{"formula": "periclase (magnesium oxide)", "case": "Ti-for-Mg substitution (Ti(Mg)), charge +1, spin 1/2, about D4h symmetry, nucleus: Ti with 6 O at 2.01 to 2.09 Å, part of the defect and with the most spin", "xc": "r2SCAN on HSE06 geometries", "remark": "transition-metal guests' couplings missed their lab check; the orbital term is left out, and may be large; in a test radical the isotropic part was over 25% off the all-electron value", "⁴⁷Ti anisotropic hyperfine coupling b (A∥ = a + 2b) [MHz]": 16.4}
{"formula": "MgZnO2 (Pmc2₁) with H replacing 1.56% of the O atoms, a dopant density of 6.6×10²⁰ cm⁻³", "case": "ordered alloy, periodic array of neutral dopants, site beside 2 Mg and 2 Zn, at the undoped r2SCAN lattice, site symmetry m", "xc": "DFT-r2SCAN", "remark": "not checked against measurements; another form is close in energy, and other methods may prefer it", "SOC-induced change in EF − E_CBM (undoped host, rigid-band approximation, same electron concentration) [eV]": 0.000}
{"formula": "AlN in the wurtzite structure with 4.17% C and 4.17% O anion substitution", "case": "stress: 0, cell: Al48C2N44O2, polarization switching: homogeneous, path: via layered hexagonal", "xc": "DFT (LDA)", "remark": "the same calculation in r2SCAN+rVV10 missed its lab check; real films switch at far lower fields", "intrinsic coercive field from the maximum slope of the switching path, forward [MV/cm]": 24.4, "theoretical intrinsic coercivity from the steepest slope of the polarization-reversal path, backward [MV/cm]": 24.4}
{"formula": "amorphous In-Ga-Zn oxide (In:Ga:Zn = 4:1:1)", "case": "O atom (bonded to 3 In and 1 Ga; 2.79 Å from the defect) at an O vacancy holding one H (charge -1; as H on metal; the missing O was bonded to 1 In and 2 Ga; nearest metals Ga at 1.6 Å, In at 1.7 Å, Ga at 2.1 Å, In at 3.5 Å and In at 3.6 Å)", "xc": "DFT-r2SCAN", "remark": "not checked against measurements; a learned potential made the glass; it may ionize in a larger cell; metals trap two of the electrons, and in HSE06 such forms are almost never as stable as charge +1; without the cell's charged background, about 0.2 eV higher per unit of positive charge; with the core hole its sign may differ", "ΔEB(O 1s, initial state) with respect to the pristine-film O average [eV]": 0.23, "O 1s binding energy shift in the initial-state approximation, relative to the same atom without the defect [eV]": 0.01}